First-principles data

At the rev-vdW-DF2 level, BCl<sub>3</sub>(a) → BCl<sub>2</sub>(a) + Cl(a) on the Rh(111) facet shows a stretched B-Cl bond length in the TS geometry (bond breaking) of 2.21 Å, a modulus of the imaginary harmonic frequency of the transition structure on a rigid slab of 169 cm⁻¹, a Bader charge on the adsorbate in the transition state (net) of -0.29 e and a ZPE correction to E<sub>a</sub>,fwd of -0.02 eV.